Task: estimate the r2SCAN result for FeCoAs (F-43m).
Answer: density 7.61 g/cm³, energy above competing phases 87 meV/atom, cohesive energy 4.23 eV/atom and states at Fermi level 0.24 per eV per atom

Task: estimate the r2SCAN result for Co8Mn3BaSi3P2 (P4/mmm).
Answer: largest atomic moment 3.09 μB, magnetisation 0.00 T, size of the spin polarisation at Fermi level 0.00 % and lead of parallel spins over the best other order -5 meV per magnetic atom

Q: What does HSE06 give for WLaBaNaO6 (Pc)?
A: The volume is 14.2 Å³/atom.

Q: What does HSE06 give for ordered ZrTe0.5S1.5 (P-3m1)?
A: The computed band gap is 0.59 eV.

Q: What does HSE06 give for BaSi4O9 (Ama2)?
A: The computed least direct gap is 6.74 eV, the density is 3.10 g/cm³ and the energy above competing phases is 20 meV/atom.

Q: What does r2SCAN give for Zr6U2P9 (P-31m)?
A: The formation energy is -1.39 eV/atom.

Q: What does r2SCAN give for Al2Rh3Ti (C2/m)?
A: The bulk modulus is 214 GPa.

Task: estimate the r2SCAN result for ZnAg2F4 (Fd-3m).
Answer: formation energy -1.71 eV/atom

Q: What does r2SCAN+rVV10 give for the (0001) surface of CsTi3GaSb4 (P6/mmm)?
A: The work function is 2.59 eV.

Task: estimate the r2SCAN result for the (010) face of Ba5Ge4S3 (P2_1/m).
Answer: surface energy 0.38 J/m2

Task: estimate the r2SCAN result for the (10-14) face of Sc2N (R-3m).
Answer: work function 2.69 eV

Q: What does r2SCAN give for the (10-1) face of Ga15MnAs15Se (Cm)?
A: The surface energy is 0.54 J/m2.

Task: estimate the r2SCAN result for RuSrO3 (P321).
Answer: computed band gap 0.13 eV
Experiment gives RuSrO3 (Pnma) a band gap of 0 eV (a metal, no gap).

Q: What does r2SCAN give for TaGaPbBaO6 (F-43m)?
A: The volume is 12.8 Å³/atom.

Q: What does r2SCAN+U+rVV10 give for V4O9 (C2/m) (remark: the magnetic order is undecided)?
A: The magnetic moment is 0.15 μB/atom.

Task: estimate the HSE06 result for RbLi2Bi3Se3S3 (C2/m).
Answer: computed band gap 1.87 eV

Task: estimate the RPA, on RPBE's structures result for the (01-12) face of α-Fe2O3 (R-3c) (sites: 1).
Answer: adsorption energy of H in the RPA -0.69 eV

Q: What does r2SCAN give for the (110) face of AlReMo2 (Fm-3m)?
A: The surface energy is 2.34 J/m2.

Q: What does r2SCAN+rVV10 give for CsIn2Sb3 (Pm)?
A: The formation energy is -0.32 eV/atom.

Q: What does HSEsol give for NiGe2O6 (P4_2/mnm)?
A: The computed band gap is 1.75 eV.

Q: What does r2SCAN give for ordered Zr2W1.5Mo1.5Re (C2/m)?
A: The bulk modulus is 224 GPa.

Q: What does r2SCAN give for cristobalite-type BAsO4 (I-4)?
A: The computed least direct gap is 6.00 eV.

Task: estimate the r2SCAN result for Al3Ru4Ta (P4/mmm).
Answer: mean energy of a set of vacancies 2.66 eV

Task: estimate the r2SCAN+rVV10 result for ordered ZnIn0.5Al1.5Se4 (P-4).
Answer: magnetic moment 0.00 μB/atom